First-principles data

## In2Au8Ca (C2/m, no. 12)
r2SCAN results
electronic DOS at the Fermi energy: 0.25 per eV per atom

## Pd4Sm4Si3 (C2/c, no. 15)
r2SCAN results
density ρ: 8.36 g/cm^3

## Ru2GaSn (Fm-3m)
r2SCAN results
C_abs/V of a small sphere in water (400–700 nm): 14 μm²/μm³
C_abs/V of a small sphere in water (700–1350 nm): 12 μm²/μm³

## fergusonite lutetium niobate
GW (G0W0@r²SCAN) results
theoretical band-gap energy: 5.72 eV